First-principles data

cubic MgZn3S4 [P-43m], temperature: 300, grain: 20, mass of: Mg, mass: 65.4 by Boltzmann equation in r2SCAN, with Mg's mass set to 65.4 → share of κ_lat due to interband phonon tunnelling at 300 K (r2SCAN, Boltzmann equation, mass substitution on one element) 1.08 %, four-phonon contribution to the total scattering rate of heat-carrying phonons at 300 K with one element's mass modified (BTE, r2SCAN) 18.9 %, mean free path above which phonons carry half of the heat at 300 K (Boltzmann transport equation, r²SCAN, altered mass for one element) 304.8 nm, κph,a (300 K, r2SCAN BTE, modified mass for one atomic species) 27.90 W/(m·K), κl,b (300 K, BTE, r2SCAN, mass substitution on one element) 27.90 W/(m·K), r²SCAN Boltzmann transport lattice thermal conductivity κ_lat along c at 300 K with an artificial mass for one element 27.90 W/(m·K)
chalcopyrite MgSnP2, temperature: 300, mass of: P, mass: 74.9 by Boltzmann equation in r2SCAN+rVV10, with P's mass set to 74.9 → share of κ_lat due to interband phonon tunnelling at 300 K (r2SCAN, Boltzmann equation, mass substitution on one element) 0.88 %, four-phonon contribution to the total scattering rate of heat-carrying phonons at 300 K with one element's mass modified (BTE, r2SCAN) 8.9 %, mean free path above which phonons carry half of the heat at 300 K (Boltzmann transport equation, r²SCAN, altered mass for one element) 254.5 nm, κph,a (300 K, r2SCAN BTE, modified mass for one atomic species) 16.72 W/(m·K), κl,b (300 K, BTE, r2SCAN, mass substitution on one element) 16.72 W/(m·K), r²SCAN Boltzmann transport lattice thermal conductivity κ_lat along c at 300 K with an artificial mass for one element 18.19 W/(m·K)
monoclinic aluminum tantalate (AlTaO4) [C2/m], temperature: 300, mass of: Al, mass: 92.9 by Boltzmann equation in r2SCAN, with Al's mass set to 92.9 → share of κ_lat due to interband phonon tunnelling at 300 K (r2SCAN, Boltzmann equation, mass substitution on one element) 2.21 %, four-phonon contribution to the total scattering rate of heat-carrying phonons at 300 K with one element's mass modified (BTE, r2SCAN) 3.1 %, mean free path above which phonons carry half of the heat at 300 K (Boltzmann transport equation, r²SCAN, altered mass for one element) 94.2 nm, κph,a (300 K, r2SCAN BTE, modified mass for one atomic species) 12.80 W/(m·K), κl,b (300 K, BTE, r2SCAN, mass substitution on one element) 17.72 W/(m·K), r²SCAN Boltzmann transport lattice thermal conductivity κ_lat along c at 300 K with an artificial mass for one element 13.87 W/(m·K)
tetragonal CuMg2GaSe4 [I-42m], temperature: 300, mass of: Ga, mass: 114.8 by Boltzmann equation in r2SCAN, with Ga's mass set to 114.8 → share of κ_lat due to interband phonon tunnelling at 300 K (r2SCAN, Boltzmann equation, mass substitution on one element) 2.00 %, four-phonon contribution to the total scattering rate of heat-carrying phonons at 300 K with one element's mass modified (BTE, r2SCAN) 17.0 %, mean free path above which phonons carry half of the heat at 300 K (Boltzmann transport equation, r²SCAN, altered mass for one element) 87.1 nm, κph,a (300 K, r2SCAN BTE, modified mass for one atomic species) 6.18 W/(m·K), κl,b (300 K, BTE, r2SCAN, mass substitution on one element) 6.18 W/(m·K), r²SCAN Boltzmann transport lattice thermal conductivity κ_lat along c at 300 K with an artificial mass for one element 5.57 W/(m·K)